Within r2SCAN, Hf$_{4}$Co$_{3}$Ir [R$\bar{3}$m] (remark: metallic, and in good metals electrons carry most of the heat) is found to have a bulk modulus divided by modulus of rigidity of 1.98, a compressional wave velocity of 4.53 km/s, a shear sound velocity of 2.49 km/s, a mean sound velocity v$_{m}$ of 2.78 km/s, a T$_{D}$ of 325 K and a lower limit of lattice thermal conductivity of 0.82 W m⁻¹ K⁻¹.

Within r2SCAN, CaScInGa [P4mm] is found to have an enthalpy of formation of -0.54 eV atom⁻¹.

KSb$_{2}$F$_{7}$ [P2$_{1}$/c] was studied in r2SCAN+rVV10, where its enthalpy of formation equals -2.68 eV atom⁻¹.

Hf4NiN2 [Cmcm] was studied in r2SCAN, where its ratio of absorption cross-section to particle volume for a small sphere suspended in water at wavelengths of 400 to 700 nm equals 16 μm²/μm³ and its ratio of absorption cross-section to particle volume for a small sphere suspended in water at wavelengths of 700 to 1350 nm equals 6.2 μm²/μm³.

ScMg$_{3}$Pt$_{12}$ [P4/mmm] was studied in r2SCAN, where its orbital-resolved DOS at E$_{F}$ for Sc 3d (eV⁻¹ per Sc atom) equals 0.33 and its orbital-resolved DOS at E$_{F}$ for Pt 5d (eV⁻¹ per Pt atom) equals 0.87.

Within r2SCAN, Sr2AuSi [Amm2] is found to have a reflectance trough wavelength of 470 nm and a reflectance at the dip of 28 %.

Ba$_{3}$Fe$_{2}$MoO$_{9}$ [P$\bar{3}$m1] was studied in r2SCAN, where its Néel temperature T$_{N}$ equals 466 K, its T$_{MFA}$ equals 938 K, its Curie–Weiss temperature equals -947 K, its magnon bandwidth W equals 103 meV, its spin-wave velocity v$_{sw}$ (maximum) equals 38 km/s and its slowest spin-wave velocity v$_{sw}$ equals 16 km/s. Experimentally, Ba3Fe2MoO9 (hexagonal perovskite, P63/mmc) has a Néel temperature of 160 K.

USnTe [P4/nmm] was studied in r2SCAN+rVV10, where its orbital-resolved DOS at E$_{F}$ for U 6d (eV⁻¹ per U atom) equals 0.17, its orbital-resolved DOS at E$_{F}$ for U 5f (eV⁻¹ per U atom) equals 2.19, its orbital-resolved DOS at E$_{F}$ for Sn 5s (eV⁻¹ per Sn atom) equals 0.020, its orbital-resolved DOS at E$_{F}$ for Sn 5p (eV⁻¹ per Sn atom) equals 0.26, its orbital-resolved DOS at E$_{F}$ for Te 5s (eV⁻¹ per Te atom) equals 0.004 and its orbital-resolved DOS at E$_{F}$ for Te 5p (eV⁻¹ per Te atom) equals 0.16.